Calculated properties

We ran PET-OMAD-S (machine-learned potential) on La$_{3}$Rh$_{4}$Si$_{4}$ [Immm] and found that its energy of formation is -1.04 eV per atom. We ran vdW-DF2 on Ba6Pd5O15 [R32] and found that its energy of formation is -1.87 eV per atom. We ran SevenNet-0 (machine-learned potential) on Cu3Al [Pmmn] and found that its energy of formation is -0.20 eV per atom. Measurements on Cu3Al (phase not stated) find a formation enthalpy of -16.8 kcal/mol, or -0.182 eV/atom (298 K). We ran MS2 on SnTiO$_{3}$ [Amm2] and found that its energy of formation is -2.42 eV per atom. When Sn$_{3}$Si$_{2}$ [Imma] is calculated with r²SCAN, the energy of formation is 0.15 eV per atom. When IrSn8 [P-62m] is calculated with PET-OMat-S (machine-learned potential), the energy of formation is -0.07 eV per atom. We ran HSE06 on Co$_{3}$Ni$_{2}$Si$_{5}$ [P4/mmm] and found that its energy of formation is -0.31 eV per atom. When InAlPSb [P2$_{1}$/m] is calculated with TPSS (remark: doubtful: it includes the strain energy of another functional's geometry), the energy of formation is -0.11 eV per atom. We ran SevenNet-l3i5 (machine-learned potential) on Pb$_{3}$Zn$_{3}$S$_{2}$Se$_{4}$ [Cm] and found that its energy of formation is -0.54 eV per atom. We ran LDA on Co$_{5}$Al$_{6}$ [Immm] (remark: doubtful: it includes the strain energy of another functional's geometry) and found that its energy of formation is -0.62 eV per atom. When V2InGe [P4/mmm] is calculated with r²SCAN, the energy of formation is 0.06 eV per atom. When Y$_{4}$IrTe$_{3}$ [I4/mmm] is calculated with OFR2 (remark: doubtful: it includes the strain energy of another functional's geometry), the energy of formation is -1.14 eV per atom.